At the DFT (PBEsol) level, zinc blende cadmium monosulfide shows a polycrystalline longitudinal elastic wave velocity vl of 4.193 km s⁻¹, a transverse elastic wave velocity in the polycrystal of 1.893 km s⁻¹ and an elastic Debye temperature θD of 217.9 K. In experiments on CdS (P63mc), the longitudinal speed of sound is 4.5 km/s (single crystal, 300 K, piezoelectrically active mode) and the Debye temperature is 215 K (from elastic constants, low-temperature limit, T = 0). In experiments on CdS (hexagonal, class 6mm, P63mc), the transverse speed of sound is 1800 m/s, or 1.8 km/s (piezoelectrically stiffened shear mode v4D).
According to GFN1-xTB (tight binding), delta-titanium(III) nitride has a polycrystalline longitudinal elastic wave velocity vl of 8.157 km s⁻¹, a transverse elastic wave velocity in the polycrystal of 4.282 km s⁻¹ and an elastic Debye temperature θD of 681.1 K. In the lab, TiN (Fm-3m) shows a longitudinal speed of sound of 9.4 km/s (Brillouin scattering), a transverse speed of sound of 5.72 km/s (Brillouin scattering) and a Debye temperature of 636 K (B1, calorimetric, computed per mole of metal atoms only, low-temperature specific heat).